NiCu (Fdd2, orthorhombic) by RPBE (remark: doubtful) -> density of states within about 0.4 eV of the Fermi energy 1.049 states/eV per atom, spin polarization P close to the Fermi level -39.52 %
Co7Si4 (P-6m2) by rSCAN (remark: doubtful) -> volume per atom 11.2 A^3/atom
NbMo2CN2 (P-6m2, hexagonal), (11-20)-plane biaxial strain: -0.5% by DFT-PBEsol -> lattice parameter along the a axis 2.886 Å, unit-cell parameter c 8.405 Å, density ρ 8.862 g/cm3, average nearest-neighbour interatomic distance 2.169 Å, shortest bond length from Mo to its first coordination sphere 2.163 Å, largest Mo–ligand distance in the first coordination shell 2.171 Å
TiSi2C2Sn (P3m1, trigonal) by rVV10 -> density ρ 4.650 g/cm3, average nearest-neighbour interatomic distance 2.091 Å, lattice parameter along the a axis 3.129 Å, unit-cell parameter c 10.39 Å, first-shell ⟨d⟩ at the Ti site 2.690 Å